{"compound": "monoclinic HfO2", "system": "Ba-La pair (Ba_Hf–La_Hf)", "method": "PBE0", "remark": "the host may rearrange around Ba_Hf–La_Hf(0); the host may rearrange around Ba_Hf(0)", "binding energy (positive = bound) for Ba_Hf^× + La_Hf^× → (Ba_Hf–La_Hf)^× [eV]": 0.38}
{"compound": "monoclinic ZrO2", "space_group": "P21/c", "system": "N on O's site next to Si on Zr's site", "method": "HSE06", "remark": "the host may rearrange around N_O–Si_Zr(+7); N_O–Si_Zr(+7) may not be converged", "binding energy (positive = bound) for N_O^••••• + Si_Zr^• + h⁺ → (N_O–Si_Zr)^••••••• [eV]": 2.07}